A neutral Pd-on-Ta antisite defect in TaPd₉Zn₂ (space group P4/mmm) (48-atom supercell) was studied in HISS, where its density of states within about 0.4 eV of the Fermi level equals 0.518 states/eV per atom.